First-principles data

compound  space group  system  theory  result
wolframite InTaO₄  P2/c  -1% biaxial strain in the (001) plane  DFT-PBEsol  E_strain 2.213 meV/atom; mean biaxial stress (tension positive) -2.968 GPa
BAl₄As₄Sb  I4̄m2  +4.5% shear strain between [100] and [001]  DFT-PBEsol  E_strain 6.720 meV/atom; τ 2.174 GPa
Al₃BN₂P₂  P4̄m2  +2.4% biaxial strain in the (001) plane  optB88-vdW  E_strain 10.11 meV/atom; mean biaxial stress (tension positive) 5.085 GPa
Ga₂AlNP₂  I4̄m2  -3.6% biaxial strain in the (001) plane, other dimensions held  DFT-r2SCAN  E_strain 37.64 meV/atom; mean biaxial stress (tension positive) -10.52 GPa
β-cristobalite SiO₂  I4̄2d  -0.8% biaxial strain in the (001) plane  DFT (LDA)  E_strain 0.253 meV/atom; mean biaxial stress (tension positive) -0.291 GPa
ZnAl2O4 spinel  Fd-3m  -0.75% uniaxial strain along [110]  DFT-PBEsol  E_strain 0.467 meV/atom; uniaxial tensile stress (negative in compression) -2.115 GPa
ZnHfN₂  P3m1  +4.5% uniaxial strain along [0001], other dimensions held  DFT-PBEsol  E_strain 25.27 meV/atom; uniaxial tensile stress (negative in compression) 15.45 GPa
BeZnGe₂As₄  I4̄  +4.5% shear strain between [100] and [001]  DFT-r2SCAN  E_strain 8.455 meV/atom; τ 2.850 GPa
Ga₅N₂As₂Sb  R3m  +1% biaxial strain in the (0001) plane  SevenNet-0 (machine-learned potential)  E_strain 1.226 meV/atom; mean biaxial stress (tension positive) 1.004 GPa
Rb3KI4  Cmmm  -1% biaxial strain in the (001) plane  WC  E_strain 0.590 meV/atom; mean biaxial stress (tension positive) -0.204 GPa
RbPBr₆  C2/m  +3% biaxial strain in the (001) plane  DFT-PBEsol  E_strain 1.374 meV/atom; mean biaxial stress (tension positive) 0.223 GPa
W₃Te₄  P6₃/m  -3% uniaxial strain along [1-100]  PET-OMat-S (machine-learned potential)  E_strain 7.441 meV/atom; uniaxial tensile stress (negative in compression) -3.178 GPa
VB₂  R3̄m  +0.8% uniaxial strain along [0001]  SevenNet-0 (machine-learned potential)  E_strain 0.556 meV/atom; uniaxial tensile stress (negative in compression) 2.577 GPa
calcium ferrite-type SrIn₂O₄  -  -2% biaxial strain in the (010) plane  DFT-r2SCAN  E_strain 8.865 meV/atom; mean biaxial stress (tension positive) -5.475 GPa
ZnSiAs₂  R3m  +2% biaxial strain in the (11-20) plane  HSE12  E_strain 7.296 meV/atom; mean biaxial stress (tension positive) 2.608 GPa
β-GaN  -  +2.4% biaxial strain in the (110) plane, other dimensions held  DFT-PBEsol  E_strain 17.65 meV/atom; mean biaxial stress (tension positive) 10.01 GPa
BC8 Si  -  +1.8% shear strain between [001] and [110]  DFT (LDA)  E_strain 1.206 meV/atom; τ 1.202 GPa
AlBPSb  P3m1  +2% biaxial strain in the (0001) plane, other dimensions held  SevenNet-l3i5 (machine-learned potential)  E_strain 7.732 meV/atom; mean biaxial stress (tension positive) 2.972 GPa
GeAs2Te4  R-3m  -1.2% uniaxial strain along [1-100]  r2SCAN+rVV10  E_strain 1.012 meV/atom; uniaxial tensile stress (negative in compression) -0.964 GPa
SrAl₂C₂  P3̄m1  +2.4% biaxial strain in the (0001) plane  WC  E_strain 14.07 meV/atom; mean biaxial stress (tension positive) 6.299 GPa
NbP2  C2/m  +2.4% uniaxial strain along [010]  optB88-vdW  E_strain 5.841 meV/atom; uniaxial tensile stress (negative in compression) 4.582 GPa
GeBi₂Te₄  R3̄m  -3.6% uniaxial strain along [1-100]  DFT (LDA)  E_strain 7.708 meV/atom; uniaxial tensile stress (negative in compression) -2.156 GPa
ScAlN₂  I4₁/amd  -4.5% biaxial strain in the (110) plane  PET-OMat-S (machine-learned potential)  E_strain 72.86 meV/atom; mean biaxial stress (tension positive) -27.39 GPa
Al₃As₂Sb  I4̄m2  +2.25% biaxial strain in the (110) plane  DFT-PBEsol  E_strain 7.258 meV/atom; mean biaxial stress (tension positive) 2.040 GPa